First-principles data

formula  case  functional  remark  result
amorphous InGaZnO4 with a low mass density of 5.24 g cm⁻³  Ga atom (bonded to 4 O; 3.99 Å from the defect) at an O vacancy with one H 2.8 Å away (charge -1; as H on metal; the missing O was bonded to 2 Ga and 2 Zn; the metals nearest to the vacant site are Ga at 1.5 Å, Ga at 1.6 Å, Zn at 2.5 Å, Zn at 2.8 Å and Ga at 3.6 Å)  r2SCAN meta-GGA  such values missed their lab check; a learned potential made the glass; metals trap two of the electrons, and in HSE06 such forms are almost never as stable as charge +1  quadrupole coupling C_Q of ⁷¹Ga 20.3 MHz; field-gradient asymmetry η 0.75
amorphous oxide of In and Zn in the atomic ratio 1:3  In atom (bonded to 6 O; 3.32 Å from the defect) at an O vacancy holding one H (charge -1; as H on metal; the missing O was bonded to 1 In and 3 Zn; nearest metals In at 1.7 Å, Zn at 1.9 Å, Zn at 2.0 Å, Zn at 2.2 Å and Zn at 3.1 Å)  r2SCAN meta-GGA  such values missed their lab check, which had only other elements; a learned potential made the glass; it may ionize in a larger cell; metals trap two of the electrons, and in HSE06 such forms are almost never as stable as charge +1  quadrupole coupling C_Q of ¹¹⁵In 137 MHz; field-gradient asymmetry η 0.69
otherwise H-terminated Si(110)  band of the bend of GeH bonded to two Ge (one mode per cell) at the reacting site after the step GeH3* → GeH* + H2(g) (at two bonded surface atoms (Ge-GeH3 and Ge-H)), 1.3 nm² surface cell  r²SCAN+rVV10  not checked against measurements; the product may have lower forms  infrared intensity (per cell, field normal to the surface) 4.9 km/mol
CdTe (F-43m) with Cl replacing 6.25% of the Te atoms (9.0×10²⁰ cm⁻³)  periodically repeated neutral impurity, at the pure host's r2SCAN+rVV10 lattice constants, SOC not included  r2SCAN meta-GGA  not checked against measurements  dopant scattering potential for electrons (rms matrix element times cell volume, between states 0.96 Å⁻¹ apart and 1.06 eV from the band edge) 100 eV Å³
fluorinated α-phase Al2O3(0001) with 10.2 F per square nanometre  ligand transfer F* + HI → I* + HF, which hands I to a top Al atom (originally bonded to 2 O and 2 F), 1.37 nm² supercell  HSE06-D3(BJ)//r²SCAN+rVV10  not checked against measurements; the starting site has a lower form  energy of the most strongly bound state found (relative to the separated reactants) -0.66 eV; reaction energy (from the most strongly bound state found to the separated products) 0.71 eV
near-interface H interstitial in HfO2/Ge(001)  0.2 Å into the Ge from interface 1, the upper (001) face of Ge against HfO2, bonded to 1 O at charge +1, bonded to 1 O at charge -1  HSE06 hybrid DFT  one site in one model; one charge is only metastable; its rebonding leaves an atom further out short of a bond; the H stays a proton, with its electrons on the stack's own atoms; this method missed its lab check  transition level above valence band of Ge (0/-1) -0.92 eV; transition level below conduction band of Ge (0/-1) 1.59 eV; transition level above valence band of amorphous HfO2 (0/-1) 0.97 eV; transition level below conduction band of amorphous HfO2 (0/-1) 4.59 eV
amorphous Ga-Zn oxide (Ga:Zn = 2:1)  O atom (bonded to 2 Ga and 1 Zn; 2.65 Å from the defect) at an O vacancy holding one H (charge -1; as H on metal; the missing O was bonded to 3 Ga; nearest metals Ga at 1.5 Å, Ga at 1.7 Å, Ga at 2.1 Å, Zn at 3.6 Å and Ga at 3.6 Å)  r2SCAN meta-GGA  not checked against measurements; a learned potential made the glass; metals trap two of the electrons; without the cell's charged background, about 0.2 eV higher per unit of positive charge; with the core hole its sign may differ  initial-state O 1s binding-energy shift (relative to its element's mean in the defect-free film) -0.35 eV; initial-state O 1s binding-energy shift (relative to the same atom without the defect) -0.14 eV
H/Ge(001)-(2×1), H-covered everywhere but the reaction site  reaction SiH3CH3(g) → SiH2CH3* + H* (dissociative adsorption; SiH2CH3 goes to the Ge atom and H to the Sn atom) at the two atoms of one dimer (bare Ge and bare Sn), 2.56 nm² supercell  transition-state theory on HSE06-D3(BJ)//r²SCAN+rVV10 with a ωB97M-V cluster correction  r2SCAN+rVV10 missed its lab check on barriers  log10 of the rate of crossing the barrier in s⁻¹ (from the gas at 1 Torr, per free site, 300 °C) -3.8; log10 of the rate of crossing the barrier in s⁻¹ (from the gas at 1 Torr, per free site, 400 °C) -2.9; log10 of the rate of crossing the barrier in s⁻¹ (from the gas at 1 Torr, per free site, 500 °C) -2.3; log10 of the rate constant of crossing the barrier in s⁻¹ (from the adsorbed state, 300 °C) 2.2; log10 of the rate constant of crossing the barrier in s⁻¹ (from the adsorbed state, 400 °C) 3.7; log10 of the rate constant of crossing the barrier in s⁻¹ (from the adsorbed state, 500 °C) 4.8